1. Zn2Al7 [P-31m]: GGA-PBEsol lowest zone-centre optic mode frequency (negative when imaginary) 94.39 cm⁻¹